When hexagonal BeSiTi(10-14) surface in No. 194 is calculated with DFT-r2SCAN, the surface energy is 1.96 J/m².